Simulation summary

magnesium oxide in P6_3/mmc, (10-13) surface by DFT (r2SCAN) → surface energy 1.9 J/m²; vs measured: MgO (Fm-3m): surface energy = 1.2 J/m² (experimental)
YZrNi2 in Amm2, (111) surface, no spin by DFT (PBEsol) → surface energy 1.4 J/m²
CrTaO4 in I41md, (110) surface by r2SCAN+rVV10 → surface energy 1.7 J/m²
LuCuSe2 in Pnma, (101) surface by DFT (r2SCAN) → surface energy 0.4 J/m²
PbCdO3·H2O in Amm2, (100) surface by DFT (r2SCAN) → surface energy 0.7 J/m²
LiSiB in P63mc, (11-20) surface by DFT (r2SCAN) → surface energy 1.5 J/m²
LaPdSb in P6_3mc, (10-13) surface by DFT (r2SCAN) → surface energy 1.0 J/m²
CsLa3SnTe3 in R3m, (0001) surface by DFT (r2SCAN) (remark: may be polar) → surface energy 0.4 J/m²
PdAuIn2 in Fm-3m, (311) surface by DFT (r2SCAN) → surface energy 0.7 J/m²
zinc orthoborate in R-3c, (01-15) surface by DFT (r2SCAN) → surface energy 0.7 J/m²
ordered RhIn0.5Al0.5 in Fm-3m, (331) surface by r2SCAN+rVV10 → surface energy 1.9 J/m²
Ba2LuBO2N2 in C2/m, (111) surface by DFT (r2SCAN) → surface energy 0.9 J/m²
Li24CuZn7P4 in P3m1, (01-11) surface by DFT (r2SCAN) → surface energy 0.7 J/m²
TiIrGe in F-43m, (311) surface by DFT (r2SCAN) → surface energy 1.6 J/m²
ordered Ba0.25Sr2.75Fe2O6 in Cm, (110) surface by r2SCAN+U → surface energy 0.9 J/m²
HfTa3 in Fm-3m, (331) surface by r2SCAN+rVV10 → surface energy 2.7 J/m²
bismuth telluride in P6_3mc, (10-10) surface by r2SCAN+D4 → surface energy 0.5 J/m²
tetragonal cesium tin iodide, (221) surface by r2SCAN+rVV10 → surface energy 0.2 J/m²
Y3As5O12 in R3, (4-3-11) surface by DFT (r2SCAN) (remark: perhaps lowered by a distortion) → surface energy 0.7 J/m²
CoMnSnF6 in R3, (0001) surface by DFT (r2SCAN) (remark: may be polar) → surface energy 0.4 J/m²
SrAgCuSiSe4 in I-4, (211) surface by r2SCAN+rVV10 → surface energy 0.6 J/m²
LaMnTi2O6 in P4_2/nmc, (210) surface by DFT (r2SCAN) → surface energy 1.5 J/m²
TiNbCoNiSi2 in Pmc2_1, (010) surface, treated as non-magnetic by DFT (r2SCAN) → surface energy 2.9 J/m²
Cu3MoAsSe3 in R3m, (02-21) surface by DFT (r2SCAN) (remark: may be polar) → surface energy 0.7 J/m²
Ta4WReB4 in P4/m, (201) surface by DFT (r2SCAN) → surface energy 3.3 J/m²
Sr5H2Si2O8 in P2_1/c, (10-3) surface by DFT (r2SCAN) (remark: perhaps lowered by a distortion) → surface energy 0.9 J/m²
K2BaGe4B14N14 in P1, (001) surface by DFT (r2SCAN) → surface energy 0.0 J/m²
Cs2SrF4 in Cmce, (111) surface by r2SCAN+rVV10 → surface energy 0.4 J/m²
AgPt2IrSe6 in P-31m, (0001) surface by r2SCAN+rVV10 → surface energy 0.4 J/m²
Hf3Zr3O10Se2 in P21/c, (001) surface by r2SCAN+rVV10 → surface energy 1.8 J/m²
ZrIrPt2 in P4/mmm, (001) surface by DFT (PBEsol) → surface energy 2.8 J/m²
(CO2)(TeF6) in P2/m, (10-1) surface by r2SCAN+rVV10 → surface energy 0.1 J/m²